Formula	Space group	System	Functional	Remark	Result
Ni$_{2}$Co	Immm	-	MACE-MPA-0 (machine-learned potential)	without LO-TO splitting	highest zone-center phonon 240 cm-1
GaV$_{5}$B$_{2}$	I4/mcm	neutral vanadium vacancy ($\mathrm{Vac_{V}}$) (14-fold site), supercell of 32 atoms	r2SCAN meta-GGA	-	mean outward shift of the defect site's first shell of neighbours -0.025 Å; largest shift of a host atom 0.113 Å